Crystal & Space group & Case & Method & Remark & Formation energy [eV] \\
\hline
Ca$_6$ZnGa & No. 139 & neutral Ga antisite on the Zn site (Ga$_{\mathrm{Zn}}$), 32-atom cell, from the pure elements & PET-OMat-S (machine-learned potential) & - & -0.38 \\
Mg$_2$PtPd$_3$ & No. 65 & neutral Pt antisite on the Mg site (Pt$_{\mathrm{Mg}}$), 36-atom cell, from the pure elements & DFT-HSE06 & doubtful: it includes the strain energy of another functional's geometry & 1.48 \\
Sc$_4$AuSeS$_2$ & No. 10 & neutral N interstitial (N$_{\mathrm{i}}$), 32-atom cell, from the pure elements & DFT-PBEsol & - & -0.28 \\
Cd6ZnS4Se3 & R3m & neutral Se vacancy (site 3 of 3), 42-atom cell, from the pure elements & vdW-DF3-opt2 & doubtful: it includes the strain energy of another functional's geometry & 2.24 \\
VW & No. 221 & neutral W monovacancy (v$_{\mathrm{W}}$), 32-atom cell, W-rich & DFT-r2SCAN & - & 3.82 \\
Sc$_4$IrAl$_3$ & No. 47 & neutral Ir antisite on the Sc site (Ir$_{\mathrm{Sc}}$) (next to 4 Al, 4 Ir and 6 Sc), 32-atom cell, from the pure elements & r²SCAN+SOC & - & 0.83 \\
Pt$_5$S$_5$Se$_4$Te & No. 156 & neutral O interstitial (O$_{\mathrm{i}}$), 45-atom cell, from the pure elements & TM & doubtful: it includes the strain energy of another functional's geometry & -0.97 \\
MgLa$_2$Y & No. 119 & neutral Mg antisite on the La site (Mg$_{\mathrm{La}}$) (site 2 of 2), 36-atom cell, from the pure elements & DFT-r2SCAN & - & 0.01 \\
TaNbAgS$_4$ & - & neutral Ta monovacancy (V$_{\mathrm{Ta}}$) in a sheet, 28-atom cell, from the pure elements & r²SCAN+SOC & - & 4.98 \\
Pt$_6$PdNi$_8$ & No. 12 & neutral Ni antisite on the Pt site (Ni$_{\mathrm{Pt}}$) (site 1 of 2), 30-atom cell, from the pure elements & PET-OMat-S (machine-learned potential) & - & 0.24 \\
MnAt$_2$ & No. 12 & neutral At monovacancy (V$_{\mathrm{At}}$), 36-atom cell, Mn-rich & r²SCAN+rVV10 & - & 2.01 \\
La2BiSbTe2 & P-4m2 & neutral Te interstitial, 24-atom cell, from the pure elements & r²SCAN-L & doubtful: it includes the strain energy of another functional's geometry & 3.07 \\
TaAu$_5$ & No. 38 & neutral Au monovacancy (V$_{\mathrm{Au}}$) (site 3 of 5), 36-atom cell, Ta-rich & DFT (LDA) & doubtful: it includes the strain energy of another functional's geometry & 1.41 \\
Ni$_2$Cu$_7$ & No. 162 & neutral Ni monovacancy (V$_{\mathrm{Ni}}$), 27-atom cell, Ni-rich & DFT-PBEsol & - & 1.41 \\
In$_5$AlAs$_3$Sb$_3$ & No. 6 & neutral As monovacancy (V$_{\mathrm{As}}$) (site 1 of 3), 24-atom cell, from the pure elements & DFT-PBEsol & - & 1.98 \\
MgAu6Ag & P-6m2 & neutral Au vacancy (site 2 of 2), 24-atom cell, from the pure elements & DFT-PBEsol & doubtful & 0.75 \\
Zr$_5$AlSb$_3$ & No. 193 & neutral Al monovacancy (V$_{\mathrm{Al}}$), 36-atom cell, from the pure elements & DFT-HSE06 & doubtful: it includes the strain energy of another functional's geometry & 1.42 \\
InGa$_5$P$_4$As$_2$ & No. 8 & neutral As antisite on the P site (As$_{\mathrm{P}}$) (site 3 of 4), 36-atom cell, from the pure elements & DFT (LDA) & doubtful: it includes the strain energy of another functional's geometry & 0.09 \\
AgCu7 & Cmmm & neutral Ag vacancy, 32-atom cell, Cu-rich & DFT (LDA) & doubtful: it includes the strain energy of another functional's geometry & 1.85 \\
ScCu2Al & Fm-3m & neutral Al-on-Cu antisite, 32-atom cell, from the pure elements & DFT-HSE06 & doubtful: it includes the strain energy of another functional's geometry & 0.26 \\
beryllia & No. 176 & neutral interstitial Be (Be$_{\mathrm{i}}$), 36-atom cell, Be-rich & DFT-HSE06 & - & 2.79 \\
La2NiZnO6 & C2/m & neutral O vacancy (5-fold site), 40-atom cell, from the pure elements & DFT-r2SCAN & - & 2.61 \\
RuCo$_2$Ni$_3$Al$_6$ & No. 107 & neutral Co monovacancy (V$_{\mathrm{Co}}$) (14-fold site), 24-atom cell, from the pure elements & GAM & doubtful: it includes the strain energy of another functional's geometry & 2.07 \\
Y3Cu9Al2 & C2/m & neutral Y vacancy (18-fold site), 28-atom cell, from the pure elements & rMS-RPBEl & doubtful: it includes the strain energy of another functional's geometry & 3.61 \\